[r²SCAN] Th-Ga compound Th₂Ga (space group I4/mcm, No. 140): incompressibility = 73 GPa